Simulation summary

According to r²SCAN+rVV10 with HSE06 band edges, rhombohedral Ba₃P₂O₈(0001) with a rhombohedral Al₂O₃(0001) overlayer has a valence offset (film less substrate) of -0.308 eV and a conduction offset (film less substrate) of 0.829 eV. According to r²SCAN+rVV10 with HSE06 band edges, trigonal SrMg₂N₂(0001) with a trigonal SrSb₂O₆(112̄0) overlayer has a valence offset (film less substrate) of -2.98 eV and a conduction offset (film less substrate) of -1.07 eV.